{"compound": "CsCu₂Mn₃Te₆", "space_group": "C2/m, #12", "method": "r²SCAN+rVV10", "formation energy from the elements [eV per atom]": -0.52}